Computed values

Compound & Space group & Case & Theory & Remark & ²⁷Al isotropic hyperfine coupling constant [MHz] & ²⁷Al anisotropic hyperfine constant b (A∥ = a + 2b) [MHz] \\
\hline
wurtzite AlN & P6$_3$mc, no. 186 & silicon–carbon complex (Si$_{\mathrm{Al}}$–C$_{\mathrm{N}}$), charge +1, spin 1/2, about Cs symmetry, nucleus: Al with 3 N at 1.87 to 1.91 Å and 1 C at 1.99 Å, 1.99 Å from the atom with the most spin, mean of 2 alike & PBEsol on HSE06 geometries & the isotropic part lacks core polarization & -13.8 & 2.86 \\